Simulation summary

| crystal | space group | system | theory | remark | directionally averaged hole effective mass (harmonic mean) [m_e] |
|---|---|---|---|---|---|
| LiInO2 | P63/mmc | - | vdW-DF-C09 | doubtful | 1.892 |
| Sr2BN2Br | #166 | under biaxial strain of -3% in the (0001) plane, other dimensions fixed | GGA-PBEsol | doubtful | 2.827 |
| Be3MgO4 (beryllium magnesium oxide) | #121 | - | GGA-PBE | doubtful | 1.102 |
| YGaInN3 | P3m1 | - | DFT-LDA | doubtful | 0.662 |